## WTe2, 2D form
LAK results
mean in-plane Young's modulus of the sheet: 84.40 N/m